Computed values

TbBS3 (Pna2_1, no. 33) by r2SCAN → Fröhlich coupling constant α for electrons 2.53, binding energy of the electron polaron 80 meV, polaron mass for electrons 3.2 m₀, hole Fröhlich parameter αh 2.91, polaron binding energy for holes 92 meV, polaron-renormalized hole effective mass 5.4 m₀
BaMg2(BO3)2 (P-1, no. 2) by r2SCAN → Fröhlich coupling constant α for electrons 3.75, binding energy of the electron polaron 169 meV, polaron mass for electrons 1.2 m₀, mean polar LO phonon energy 43 meV
α-YSF (P4/nmm) by r2SCAN → Fröhlich coupling constant α for electrons 1.42, binding energy of the electron polaron 67 meV, polaron mass for electrons 0.54 m₀, hole Fröhlich parameter αh 1.95, polaron binding energy for holes 94 meV, polaron-renormalized hole effective mass 1.1 m₀
HfSnO4 (Cmmm, no. 65) by r2SCAN → Fröhlich coupling constant α for electrons 1.47, binding energy of the electron polaron 113 meV, polaron mass for electrons 0.48 m₀, hole Fröhlich parameter αh 3.25, polaron binding energy for holes 257 meV, polaron-renormalized hole effective mass 3.6 m₀
OsAl2 (I4/mmm, no. 139) by r2SCAN → Fröhlich coupling constant α for electrons 0.449, binding energy of the electron polaron 20 meV, polaron mass for electrons 0.71 m₀, hole Fröhlich parameter αh 0.280, polaron binding energy for holes 13 meV, polaron-renormalized hole effective mass 0.24 m₀
BiGeSbO6 (P312, no. 149) by r2SCAN → Fröhlich coupling constant α for electrons 1.90, binding energy of the electron polaron 110 meV, polaron mass for electrons 0.63 m₀, hole Fröhlich parameter αh 2.29, polaron binding energy for holes 134 meV, polaron-renormalized hole effective mass 1.0 m₀
3R-molybdenum diselenide by r2SCAN+rVV10 and r2SCAN → Fröhlich coupling constant α for electrons 0.026, binding energy of the electron polaron 0.94 meV, polaron mass for electrons 0.63 m₀, hole Fröhlich parameter αh 0.031, polaron binding energy for holes 1.1 meV, polaron-renormalized hole effective mass 0.92 m₀
ScSbO3 (R3m, no. 160) by r2SCAN → Fröhlich coupling constant α for electrons 1.53, binding energy of the electron polaron 116 meV, polaron mass for electrons 0.82 m₀, mean polar LO phonon energy 74 meV